TiWRu2 (Cmcm) was studied in HSE06, where its mean density of states in a window of roughly ±0.2 eV centred on EF equals 0.618 states/eV per atom.
Measurements on unstrained MnSe2 (cubic, Pa-3) find an ordered moment of 5 μB (for Mn, 4.2 K). Within PBEsol, MnSe2 (P63/mmc) (on the lattice of VSe2) is found to have a mean density of states in a window of roughly ±0.2 eV centred on EF of 0.772 states/eV per atom, a spin polarization near EF of -18.13 % and a largest local spin magnetic moment μ_spin of 3.020 μB.
Mg2Sc2Cd3Zn (P-4m2) was studied in rev-vdW-DF2, where its mean density of states in a window of roughly ±0.2 eV centred on EF equals 0.386 states/eV per atom.
Mg2PtAg (Fm-3m) was studied in rSCAN, where its mean density of states in a window of roughly ±0.2 eV centred on EF equals 0.294 states/eV per atom and its average Fermi velocity equals 11.17 10⁵ m/s.
TiRh2Ge2 (I4/mmm) (+2% biaxial strain in the (001) plane) was studied in LDA, where its mean density of states in a window of roughly ±0.2 eV centred on EF equals 0.682 states/eV per atom.
VAl (P21/m) was studied in r2SCAN+rVV10+SOC, where its mean density of states in a window of roughly ±0.2 eV centred on EF equals 0.605 states/eV per atom and its average Fermi velocity equals 2.974 10⁵ m/s.
Within HSE06, TiNiGa (P-62m) (-0.5% (10-10) biaxial strain) is found to have a mean density of states in a window of roughly ±0.2 eV centred on EF of 0.359 states/eV per atom, a strain-induced change in total energy of 0.579 meV per atom and an average in-plane stress (tensile positive) of -1.317 GPa.
CrB-type tantalum monoboride (uniaxially strained by -0.75% along [001]) was studied in rSCAN, where its mean density of states in a window of roughly ±0.2 eV centred on EF equals 0.206 states/eV per atom and its average Fermi velocity equals 6.696 10⁵ m/s.
CaCuZn (Imma) was studied in HSE06, where its mean density of states in a window of roughly ±0.2 eV centred on EF equals 0.490 states/eV per atom.
MgYPdCu (F-43m) was studied in M06-SX, where its mean density of states in a window of roughly ±0.2 eV centred on EF equals 0.525 states/eV per atom and its average Fermi velocity equals 7.904 10⁵ m/s.
Within LAK, Ti6Ga2C (P4/mmm) (uniaxially strained by +2% along [001], zero transverse strain) is found to have a mean density of states in a window of roughly ±0.2 eV centred on EF of 0.943 states/eV per atom.
Within PBEsol, TaTiMoP3 (R3) is found to have a mean density of states in a window of roughly ±0.2 eV centred on EF of 0.163 states/eV per atom, a Hill shear modulus of 130.4 GPa, a VRH Young's modulus of 321.2 GPa, a C11 of 294.6 GPa, a C12 of 103.5 GPa and a C13 of 156.8 GPa.
MgFeNi2C (P4/mmm) (uniaxially strained by -0.5% along [100]) was studied in PBEsol+SOC, where its mean density of states in a window of roughly ±0.2 eV centred on EF equals 0.495 states/eV per atom, its largest local spin magnetic moment μ_spin equals 0.381 μB and its maximum absolute local orbital moment equals 0.036 μB.
Ta2NbSi (Ama2) was studied in HSE06, where its mean density of states in a window of roughly ±0.2 eV centred on EF equals 0.915 states/eV per atom.
Within PBEsol, CrMn2Ni (P4/mmm) (uniaxially strained by +1.5% along [100], zero transverse strain) (remark: doubtful) is found to have a mean density of states in a window of roughly ±0.2 eV centred on EF of 0.882 states/eV per atom, an average Fermi velocity of 2.128 10⁵ m/s, a spin polarization near EF of -50.38 %, a largest local spin magnetic moment μ_spin of 2.537 μB, a strain-induced change in total energy of 1.659 meV per atom and a longitudinal stress in uniaxial tension (+) or compression (−) of 3.275 GPa.
Within r2SCAN, epsilon1-Cu3Ge (Pmmn) (+0.75% biaxial strain in the (001) plane) is found to have a mean density of states in a window of roughly ±0.2 eV centred on EF of 0.259 states/eV per atom, a strain-induced change in total energy of 0.673 meV per atom and an average in-plane stress (tensile positive) of 1.296 GPa.
Within GAM, Pd4Zn2InSn (P4/mmm) is found to have a mean density of states in a window of roughly ±0.2 eV centred on EF of 0.364 states/eV per atom.
ordered Ta0.5Nb0.5V2 (F-43m) (fixed ZrNbV4 cell) was studied in HSE12s, where its mean density of states in a window of roughly ±0.2 eV centred on EF equals 1.399 states/eV per atom.
Within PBEsol, HfMo5 (P4/mmm) is found to have a mean density of states in a window of roughly ±0.2 eV centred on EF of 0.536 states/eV per atom, a Hill shear modulus of 106.2 GPa, a VRH Young's modulus of 277.2 GPa, a C11 of 431.5 GPa, a C12 of 148.5 GPa and a C13 of 148.8 GPa.
Within r2SCAN+SOC, In2GaAs2Sb (P3m1) (uniaxially strained by -0.8% along [0001]) is found to have a mean density of states in a window of roughly ±0.2 eV centred on EF of 0.030 states/eV per atom, a strain-induced change in total energy of 0.551 meV per atom and a longitudinal stress in uniaxial tension (+) or compression (−) of -0.768 GPa.
Within BEEF-vdW, TiW2C2 (Immm) (on the lattice of TiNb2C2) is found to have a mean density of states in a window of roughly ±0.2 eV centred on EF of 0.485 states/eV per atom.
Ba2CuO2F2 (I4/mmm) (+3.6% shear strain between [110] and [001]) was studied in optB88-vdW, where its mean density of states in a window of roughly ±0.2 eV centred on EF equals 0.107 states/eV per atom.
Zr2VZn (P4/mmm) (on the lattice of Ti2VZn) was studied in PBEsol, where its mean density of states in a window of roughly ±0.2 eV centred on EF equals 0.978 states/eV per atom, its average Fermi velocity equals 3.323 10⁵ m/s, its orientationally averaged unscreened plasma frequency equals 5.366 eV, its intraband plasma energy for polarisation parallel to the basal plane equals 5.732 eV, its Drude ħω_p (c-axis component) equals 4.545 eV and its direction-averaged resistivity scaling figure of merit (ρ0λ) equals 7.260 10⁻¹⁶ Ω m².
Within r2SCAN, ZrSi2CGe2 (Imm2) is found to have a mean density of states in a window of roughly ±0.2 eV centred on EF of 0.281 states/eV per atom.
AlB3Sb4 (R3m) was studied in r2SCAN, where its mean density of states in a window of roughly ±0.2 eV centred on EF equals 0.085 states/eV per atom.
ordered RuGa0.5Al0.5 (Fm-3m) was studied in LDA, where its mean density of states in a window of roughly ±0.2 eV centred on EF equals 0.797 states/eV per atom and its average Fermi velocity equals 5.215 10⁵ m/s.
AgLaSn (P4/nmm) was studied in rSCAN, where its mean density of states in a window of roughly ±0.2 eV centred on EF equals 0.294 states/eV per atom.
TaNbCN (R3m) was studied in PBEsol, where its mean density of states in a window of roughly ±0.2 eV centred on EF equals 0.295 states/eV per atom, its average Fermi velocity equals 7.751 10⁵ m/s, its orientationally averaged unscreened plasma frequency equals 7.064 eV, its intraband plasma energy for polarisation parallel to the basal plane equals 7.988 eV, its Drude ħω_p (c-axis component) equals 4.700 eV and its direction-averaged resistivity scaling figure of merit (ρ0λ) equals 8.562 10⁻¹⁶ Ω m².
NbAl (Cmcm) was studied in r2SCAN, where its mean density of states in a window of roughly ±0.2 eV centred on EF equals 0.301 states/eV per atom, its average Fermi velocity equals 4.950 10⁵ m/s, its orientationally averaged unscreened plasma frequency equals 3.632 eV and its direction-averaged resistivity scaling figure of merit (ρ0λ) equals 21.13 10⁻¹⁶ Ω m².
Ti2Mn3Fe (R-3m) was studied in r2SCAN (remark: doubtful), where its mean density of states in a window of roughly ±0.2 eV centred on EF equals 0.521 states/eV per atom, its spin polarization near EF equals 49.55 % and its largest local spin magnetic moment μ_spin equals 2.216 μB.
Experimentally, unstrained Co2MnGa (L21, Fm-3m) has an ordered moment of 3 μB (for Mn). Within LAK, Heusler Co2MnGa (Fm-3m) (uniaxially strained by +4.5% along [111]) is found to have a mean density of states in a window of roughly ±0.2 eV centred on EF of 0.945 states/eV per atom, an average Fermi velocity of 2.797 10⁵ m/s, a spin polarization near EF of -54.32 % and a largest local spin magnetic moment μ_spin of 3.227 μB.
Within rev-vdW-DF2, HfNiP (P-6m2) (+2.4% (0001) biaxial strain) is found to have a mean density of states in a window of roughly ±0.2 eV centred on EF of 0.571 states/eV per atom, an average Fermi velocity of 4.121 10⁵ m/s, a strain-induced change in total energy of 18.33 meV per atom and an average in-plane stress (tensile positive) of 8.568 GPa.